First-principles data

| Formula | Space group | Case | Theory | Remark | Result |
|---|---|---|---|---|---|
| Na₂CuPS₄ | No. 121 | - | PET-OMat-S (machine-learned potential) | - | lowest ω_opt(Γ) (< 0 if imaginary) 49.32 cm-1 |
| Al₂SSe₂ | No. 9 | - | WC | - | computed bandgap 2.45 eV |
| Sr₂OI₂ | No. 72 | +2% (100) biaxial strain | DFT-r2SCAN | - | longest O–X distance (X = first-shell neighbor) 2.390 Å; (100) out-of-plane strain -3.057 % |
| LaNi2As2 | I4/mmm | -0.75% biaxial strain in the (001) plane | DFT-PBEsol | - | density of electronic states g(E) within roughly 0.2 eV on either side of the Fermi level 0.450 states/eV per atom; strain-induced change in total energy 0.939 meV atom⁻¹; mean in-plane normal stress in the tension-positive convention -1.178 GPa |
| BaTaO₃ | No. 221 | at the lattice parameters of BaScO₃ | SCAN | - | density of electronic states g(E) within roughly 0.2 eV on either side of the Fermi level 0.259 states/eV per atom |
| K₂AuAgS₂ | No. 12 | - | EV93 | - | electron band mass 0.52 m_e |
| Al₂Te₃ | No. 9 | - | DFT-r2SCAN | - | volume per atom 32.5 Å^3/atom |
| Ba₄Pt₄Zn₃Cd | No. 44 | - | BEEF-vdW | - | density of electronic states g(E) within roughly 0.4 eV on either side of the Fermi level 0.442 states/eV per atom; excess enthalpy over a mechanical mixture of P63/mmc BaPtZn and P63/mmc BaPtCd 4.054 meV atom⁻¹ |
| CdHgZn₂S₄ | No. 8 | under 2 GPa | DFT-r2SCAN | - | computed min. direct gap 1.445 eV |
| ordered Cd₀.₂₅Zn₀.₇₅O | No. 115 | uniaxially strained by +1% along [001], zero transverse strain | DFT-HSE06 | - | average nearest-neighbor distance 2.017 Å; minimum first-shell distance around Zn 1.993 Å; longest Zn–X distance (X = first-shell neighbor) 1.994 Å |
| Pb₄CdS₃Se₂ | No. 107 | - | DFT (LDA) | - | volume per atom 24.6 Å^3/atom |
| Ga2AlInN2As2 | Pm | - | PET-OMAD-S (machine-learned potential) | - | vL (polycrystal) 5.435 km s⁻¹; polycrystalline shear wave velocity 2.978 km s⁻¹; elastic-constant Debye temperature TD 383.8 K |
| ordered Si₀.₃Ge₀.₇ | No. 160 | -1% (0001) biaxial strain | PET-OMat-S (machine-learned potential) | - | volume per atom 22.3 Å^3/atom |
| ordered Sn₀.₇₅Ge₀.₂₅Se | No. 6 | -2.25% strain applied along the [010] axis | DFT (LDA) | without LO-TO splitting | top zone-centre optical mode 204 cm-1 |
| PbSi₄GeC₄ | No. 8 | - | PET-OMat-S (machine-learned potential) | - | Hill-averaged shear modulus GH 95.06 GPa; Young's modulus (Voigt–Reuss–Hill average) 232.4 GPa; ν (Hill average) 0.222; vL (polycrystal) 7.063 km s⁻¹; polycrystalline shear wave velocity 4.220 km s⁻¹; elastic-constant Debye temperature TD 581.2 K |
| Na₃AgF₃Br | No. 221 | - | DFT-PBEsol | - | computed min. direct gap 2.836 eV |
| Ta₂Se | No. 129 | - | r2SCAN+D3(BJ) | - | density of electronic states g(E) within roughly 0.4 eV on either side of the Fermi level 0.529 states/eV per atom |
| LuSc₃S₄F₄ | No. 107 | (110) plane strained biaxially by +2.25%, remaining dimensions unchanged | DFT-PBEsol | - | strain-induced change in total energy 11.57 meV atom⁻¹; mean in-plane normal stress in the tension-positive convention 5.571 GPa |
| Ti₄AgAl₅ | No. 123 | - | HSE03 | - | volume per atom 16.1 Å^3/atom |
| Cu₃CdZn₂S₆ | No. 156 | - | DFT-PBEsol | - | stiffness matrix element C33 155.3 GPa; stiffness matrix element C44 16.99 GPa; ν (Hill average) 0.378; vL (polycrystal) 4.879 km s⁻¹; polycrystalline shear wave velocity 2.163 km s⁻¹; elastic-constant Debye temperature TD 273.4 K |
| Mo₂Cr₃Fe | No. 166 | under 8 GPa | PET-OMat-S (machine-learned potential) | without LO-TO splitting | top zone-centre optical mode 405 cm-1 |
| Mg₂Zn₂OTe₃ | No. 8 | - | DFT-r2SCAN | - | volume per atom 25.0 Å^3/atom |
| Cd₅SnS₅Te | No. 156 | - | DFT-HSE06 | - | heat of formation -0.49 eV/atom |
| La₂Al₂O₂Se₃S | No. 26 | at the lattice parameters of La₂Ga₂O₂Se₃S | HISS | - | computed min. direct gap 2.935 eV |
| KC₂O₂ | No. 12 | - | DFT-PBEsol | doubtful | hole effective mass (harmonic mean over directions) 4.163 m_e |
| Sc₄HfZrN₄ | No. 12 | - | TPSS | doubtful: it includes the strain energy of another functional's geometry | excess enthalpy over a mechanical mixture of Immm Sc₂ZrN₂ and Immm Sc₂HfN₂ -0.087 meV atom⁻¹ |
| Na₂HPS₄ | No. 1 | - | DFT-r2SCAN | without LO-TO splitting | top zone-centre optical mode 2493 cm-1 |
| Mg₂Ge₂P₃N | No. 5 | - | DFT-r2SCAN | - | computed bandgap 1.37 eV |
| CaGeO3 | Pm-3m | on the lattice of CaSiO3 | DFT-PBEsol | - | lowest ω_opt(Γ) (< 0 if imaginary) 212.5 cm-1; mean high-frequency relative permittivity 3.988; mean long-wavelength refractive index 1.997; ne − no 0.000 |
| Mg₃CoMn₆O₁₆ | No. 156 | - | DFT-PBEsol | not the ground state; doubtful | hole effective mass (harmonic mean over directions) 4.947 m_e |
| Mn₄HgSTe₄ | No. 160 | at the lattice parameters of Mg₄HgSTe₄ | HSE12 | - | net spin moment 2.00 μ_B/atom |
| Cd₅ZnS₄Se₂ | No. 156 | - | DFT-r2SCAN | - | computed bandgap 1.16 eV |